RuZrSrBaO₆ in F4̄3m, No. 216 was studied in revPBE, where its calculated band gap equals 0.0 eV.
Bi substituting for Si in beta-Y2Si2O7 in C2/m (1 in 6) was studied in HSE06@PBE, where its calculated widest gap near the Fermi level equals 3.138 eV, its calculated gap between filled and empty levels equals 1.703 eV, its net spin moment of the cell equals 1 μB and its largest spin moment on one atom equals 0.214 μB.
Within DFT-PBE, C incorporated on the N sublattice (C_N) in Ga₄NPAs₂ in I4̄, No. 82 (1-in-4 replacement) (remark: doubtful: it includes the strain energy of another functional's geometry) is found to have a substitution energy of 1.9 eV.
Within SevenNet-l3i5 (machine-learned potential), AuAgCs₂O₂ in Fmmm, No. 69 is found to have a volume of 29 Å³ per atom.